DFT results

amorphous InGaZnO4, In atom (with a share of the trapped electrons; neighbours O at 2.07 and 2.19 Å; nearest metal Zn at 2.67 Å; 1.97 Å from the defect) at an O vacancy holding one H (charge -1; as H on metal; the missing O was bonded to 3 In and 1 Zn; nearest metals Zn at 1.6 Å, In at 2.0 Å, In at 2.3 Å, In at 2.5 Å and Ga at 3.6 Å) / DFT (r2SCAN) (remark: a learned potential made the glass; metals trap two of the electrons, and in HSE06 such forms are almost never as stable as charge +1) / additional s electron count in the atom's sphere compared with its defect-free value 0.30